Calculated properties

r2SCAN+D3(BJ) run on KLaTi2O6 (space group Amm2) finished: calculated largest spacing between adjacent energy levels near the Fermi level = 2.310 eV, calculated energy gap between occupied and unoccupied states = 2.310 eV
PBE run on tin(IV) sulfide, 2D form finished: electron affinity = 5.2 eV
PET-MAD-S 1.6 (machine-learned potential) run on ordered InP0.5Sb0.5 (space group R3m, no. 160) finished: Voigt–Reuss–Hill shear modulus = 23.23 GPa, E_Hill = 60.58 GPa, elastic stiffness coefficient c11 = 84.71 GPa, elastic stiffness coefficient c12 = 34.43 GPa, elastic stiffness coefficient c13 = 31.94 GPa, elastic stiffness coefficient c33 = 97.77 GPa
PBE run on AlGaPSb (space group R3m, no. 160) finished: DOS within ~0.2 eV of EF = 0.039 states/eV per atom